First-principles data

crystal  space group  system  functional  remark  E_surf [J/m²]
boron subarsenide (B₆As)  -  (101̄1)-oriented surface, 9.7 Å slab  PET-OMat-S+D3(BJ) (machine-learned potential)  -  3.0
NbHf₂N₃(001) surface  Immm  14.2 Å slab  GGA-PBE  doubtful: it includes the strain energy of another functional's geometry  2.7